orthorhombic MgIr3 in Imm2, (001)-plane biaxial strain: -0.75%
functional: PBEsol
lowest zone-center optical phonon frequency (negative if imaginary): 122.8 cm⁻¹

MgZnO2 in Cmmm, +1% biaxial strain in the (001) plane
functional: PET-MAD-S 1.6 (machine-learned potential)
elastic strain energy: 1.069 meV atom⁻¹
avg. in-plane stress (+ = tension): 1.391 GPa